DFT results

DFT-PBEsol run on alpha-nickel molybdate (space group C2/m), Co_Mo (site 2 of 2), 1 in 4 finished: substitution energy = 6.2 eV
DFT (r2SCAN) run on ordered Mg0.5Zn0.5S0.625Te0.375 (space group P3m1), As_Te (site 3 of 3), 1 in 9 finished: substitution energy = 1.1 eV
DFT (r2SCAN) run on ordered AlAs0.75Sb0.25 (space group Cm), Ga_Al (site 3 of 6), 1 in 24 finished: substitution energy = 0.4 eV
DFT (r2SCAN) run on AgCNS (space group Pnnm), Hg_Ag, 1 in 8 finished: substitution energy = 1.2 eV
PET-OMat-S+D3(BJ) (machine-learned potential) run on Sb2Se2Te (space group R3m), Si_Se (6-fold site), 1 in 14 finished: substitution energy = 1.8 eV
DFT (r2SCAN) run on RbCuO (space group I4/mmm), Zn substituting for Cu, 1 in 12 finished: substitution energy = 0.8 eV
rVV10 run on HfTaS2Se2 (space group P3m1), P_S (next to 3 Hf), 1 in 8 finished: substitution energy = 2.1 eV
DFT (r2SCAN) run on ordered Ta1.5Nb0.5VC3 (space group P4mm), Zr_V (site 1 of 2), 1 in 8 finished: substitution energy = -1.0 eV
SG4 run on ScAgGe (space group P-6m2), Ga_Ge, 1 in 12 (remark: doubtful: it includes the strain energy of another functional's geometry) finished: substitution energy = 0.1 eV
MACE-MPA-0 (machine-learned potential) run on Hg2Zn5Se7 (space group Imm2), Cu_Hg, 1 in 4 finished: substitution energy = 0.1 eV
PET-OMAD-S (machine-learned potential) run on Y2RuNi3P4 (space group P-4m2), As_P (site 2 of 3), 1 in 16 finished: substitution energy = 0.8 eV
hybrid DFT (HSE06) run on Ba2IrO4 (space group I4/mmm), C_O (next to 1 Ir), 1 in 20 finished: substitution energy = 5.3 eV
DFT-PBEsol run on LaYRu2Si2 (space group P4mm), Ti_Y, 1 in 4 finished: substitution energy = 1.0 eV
DFT (r2SCAN) run on rhombohedral molybdenum diboride, vanadium dopant on a molybdenum site, 1 in 8 finished: substitution energy = -0.7 eV
DFT (r2SCAN) run on Hf2S (dihafnium sulfide) (space group P6_3/mmc), Mn_Hf, 1 in 16 finished: substitution energy = 0.9 eV
PET-OMat-S (machine-learned potential) run on B2 CoFe, Pb_Fe, 1 in 16 finished: substitution energy = 2.0 eV
DFT-PBEsol run on scheelite-type SrMoO4 (space group I41/a), Er substituting for Mo, 1 in 4 (remark: doubtful) finished: substitution energy = 4.4 eV
DFT-PBEsol run on Ba2CoAgN (space group P4/mmm), B_N, 1 in 6 finished: substitution energy = 3.0 eV
r2SCAN+SOC run on SrSn2 (space group P-3m1), Zn_Sn, 1 in 18 (remark: doubtful: it includes the strain energy of another functional's geometry) finished: substitution energy = 0.4 eV
PET-OMat-S+D3(BJ) (machine-learned potential) run on FeSi-type ruthenium monosilicide, Te_Si, 1 in 16 finished: substitution energy = 2.5 eV
BEEF-vdW run on Sc2FeCo3 (space group R-3m), Au_Fe, 1 in 4 (remark: doubtful: it includes the strain energy of another functional's geometry) finished: substitution energy = 0.3 eV
hybrid DFT (HSE06) run on MgC2 (magnesium acetylide) (space group P4_2/mnm), Nb_Mg, 1 in 16 finished: substitution energy = 1.2 eV
DFT-PBEsol run on YScTa2O8 (space group C2), S_O (site 4 of 4), 1 in 16 finished: substitution energy = 4.3 eV
DFT (r2SCAN) run on VNi2Ga (space group Fm-3m), W_V, 1 in 8 finished: substitution energy = 1.1 eV